Compound & Symmetry & Case & Theory & Remark & Result \\
\hline
cuprite Cu$_2$O & - & S$_\text{O}$ center, in the growth that favours it most & r²SCAN with HSE06 band edges & - & formation energy for E$_F$ in the middle of the band gap 0.99 eV \\
CaZnO$_2$ & #33 & Li$_\text{Zn}$ center, in the growth that favours it most & r²SCAN with HSE06 band edges & - & E$_f$(q = +1, E$_F$ = E$_{VBM}$) 0.87 eV; E$_f$(q = 0, E$_F$ = E$_{VBM}$) 1.38 eV; E$_f$(q = -1, E$_F$ = E$_{VBM}$) 2.53 eV \\
SrB$_2$S$_4$ & #14 & S$_\text{B}$ center, site 4e at 0.27 0.73 0.82 & DD-RSH-CAM & further charges may be stable & (0/−) defect level above the top of the valence band 1.71 eV; (0/−) defect level below the bottom of the conduction band 2.78 eV; (−/3−) defect level above the top of the valence band 2.66 eV; (−/3−) defect level below the bottom of the conduction band 1.82 eV \\
CdSe$_{1-x}$Te$_x$ (x = 0.25) & #186 & substitutionally disordered alloy & r²SCAN+rVV10 & - & average Cd–Se bond length 2.65 Å; average Cd–Te bond length 2.80 Å \\